Calculated properties

When rhombohedral Cd5SeS4 (R3m) is calculated with G₀W₀@r2SCAN, with spin-orbit coupling where it matters, at 300 K, the m*_DOS (electrons, G0W0) is 0.16 m_0. When orthorhombic LaTaO4 is calculated with G₀W₀@r2SCAN, with spin-orbit coupling where it matters, at 300 K, the m*_DOS (electrons, G0W0) is 4.47 m_0. When tetragonal Ag2MgSiTe4 (I-42m) is calculated with G₀W₀@r2SCAN, with spin-orbit coupling where it matters, at 300 K, the m*_DOS (electrons, G0W0) is 0.16 m_0. When orthorhombic Cd3TeSe2 (Fdd2) is calculated with G₀W₀@r2SCAN, with spin-orbit coupling where it matters, at 300 K, the m*_DOS (electrons, G0W0) is 0.11 m_0. When Sc2Ti2O7 (Fd-3m) is calculated with G₀W₀@r2SCAN, with spin-orbit coupling where it matters, at 300 K, the m*_DOS (electrons, G0W0) is 1.24 m_0. We ran G₀W₀@r2SCAN, with spin-orbit coupling where it matters, at 300 K on orthorhombic Ag2HgSiS4 (Pna21) and found that its m*_DOS (electrons, G0W0) is 0.21 m_0. When tetragonal Cu2InGaTe4 (I-4) (start: r²SCAN, carriers: electrons) is calculated with G₀W₀@r2SCAN, with spin-orbit coupling where it matters, at 300 K, the m*_DOS (electrons, G0W0) is 0.07 m_0. When orthorhombic NaTaO3 (Pnma) is calculated with G₀W₀@r2SCAN, with spin-orbit coupling where it matters, at 300 K, the m*_DOS (electrons, G0W0) is 0.61 m_0. We ran G₀W₀@r2SCAN, with spin-orbit coupling where it matters, at 300 K on tetragonal Ba4CaZr5O15 (P4/mmm) and found that its m*_DOS (electrons, G0W0) is 0.80 m_0. When orthorhombic ZnAl2GeN4 (Pmn21) is calculated with G₀W₀@r2SCAN, with spin-orbit coupling where it matters, at 300 K, the m*_DOS (electrons, G0W0) is 0.26 m_0. When GeSe2 (Fdd2) (start: r²SCAN, carriers: electrons) is calculated with G₀W₀@r2SCAN, with spin-orbit coupling where it matters, at 300 K, the m*_DOS (electrons, G0W0) is 2.33 m_0. We ran G₀W₀@r2SCAN, with spin-orbit coupling where it matters, at 300 K on tetragonal Zn5SeS4 (I-4m2) and found that its m*_DOS (electrons, G0W0) is 0.19 m_0. We ran G₀W₀@r2SCAN, with spin-orbit coupling where it matters, at 300 K on monoclinic Na2ZnPtO4 (P2/c) (start: r²SCAN, carriers: electrons) and found that its m*_DOS (electrons, G0W0) is 2.65 m_0. We ran G₀W₀@r2SCAN, with spin-orbit coupling where it matters, at 300 K on KAg2AsO4 (I-42m) and found that its m*_DOS (electrons, G0W0) is 0.30 m_0. We ran G₀W₀@r2SCAN, with spin-orbit coupling where it matters, at 300 K on B-Nb2O5 and found that its m*_DOS (electrons, G0W0) is 2.67 m_0. When tetragonal LaZnPO (P4/nmm) (start: r²SCAN, carriers: electrons) is calculated with G₀W₀@r2SCAN, with spin-orbit coupling where it matters, at 300 K, the m*_DOS (electrons, G0W0) is 0.31 m_0. We ran G₀W₀@r2SCAN, with spin-orbit coupling where it matters, at 300 K on orthorhombic CaSnN2 (Pna21) and found that its m*_DOS (electrons, G0W0) is 0.25 m_0. We ran G₀W₀@r2SCAN, with spin-orbit coupling where it matters, at 300 K on trigonal BaLa4Ti4O15 (P3c1) and found that its m*_DOS (electrons, G0W0) is 5.37 m_0. We ran G₀W₀@r2SCAN, with spin-orbit coupling where it matters, at 300 K on orthorhombic GaSbSe3 (Pnma) and found that its m*_DOS (electrons, G0W0) is 0.51 m_0. We ran G₀W₀@r2SCAN, with spin-orbit coupling where it matters, at 300 K on SnTe (Pnma) and found that its m*_DOS (electrons, G0W0) is 0.69 m_0. We ran G₀W₀@r2SCAN, with spin-orbit coupling where it matters, at 300 K on monoclinic Sr2Ti3O8 (C2/m) (start: r²SCAN, carriers: electrons) and found that its m*_DOS (electrons, G0W0) is 1.66 m_0. When orthorhombic Ag2SiO3 (P212121) is calculated with G₀W₀@r2SCAN, with spin-orbit coupling where it matters, at 300 K, the m*_DOS (electrons, G0W0) is 0.47 m_0. When tetragonal Ag2InGaSe4 (I-4) is calculated with G₀W₀@r2SCAN, with spin-orbit coupling where it matters, at 300 K, the m*_DOS (electrons, G0W0) is 0.11 m_0. We ran G₀W₀@r2SCAN, with spin-orbit coupling where it matters, at 300 K on CaHgO2 (R-3m) (start: r²SCAN, carriers: electrons) and found that its m*_DOS (electrons, G0W0) is 2.41 m_0.